Simulation summary

* PtTiSi [Pnma, orthorhombic], neutral Si antisite on the Ti site, 24-atom cell, from the pure elements: r2SCAN meta-GGA formation energy E_f 4.15 eV
* In2Al2Ga4As5N3 [Pm]: PET-MAD-S 1.6 (machine-learned potential) bulk modulus K 87 GPa